At the HSE06 level, C on O's site next to interstitial H in β-Ga2O3 (C2/m) (in its lowest form at each charge) (remark: its two charges lie on unlike sites or axes; a charge isn't stable at this strain; not checked against measurements) shows a thermodynamic transition level ε(+3/+1) relative to the valence band maximum under -2% biaxial strain in the (001) plane of 2.620 eV.

According to DD-r²SCAN, S at the O position in baddeleyite-type hafnium oxide (ground-state configuration in each charge state) (remark: not checked against measurements) has a lowest principal value of the force dipole tensor at defect charge q = +2, Fermi level at the top of the valence band (positive when it dilates the crystal) of 3.5 eV, a middle principal elastic dipole moment at charge +2, Fermi level at VBM (sign convention: positive expands the crystal) of 11.0 eV and a highest elastic dipole principal value for the defect with charge +2, Fermi level at the top of the valence band (expansion positive) of 19.1 eV.

According to ωB97M-V//ωB97X-D3(BJ), the gas-phase ion-pair formation e⁻ + AlH(NHtBu) → Al(NHtBu)⁺ + H⁻ + e⁻ (remark: not checked against measurements) has a thermodynamic threshold energy at 0 K of 8.72 eV.

According to DD-r²SCAN, Sb at the Hf position in ordered Hf0.5Zr0.5O2 (Pc) (ordered alloy, lowest-energy configuration for each charge state) (remark: not checked against measurements) has a lowest principal value of the force dipole tensor at defect charge q = +1, Fermi level at the top of the valence band (positive when it dilates the crystal) of -5.0 eV, a middle principal elastic dipole moment at charge +1, Fermi level at VBM (sign convention: positive expands the crystal) of 0.4 eV and a highest elastic dipole principal value for the defect with charge +1, Fermi level at the top of the valence band (expansion positive) of 7.7 eV.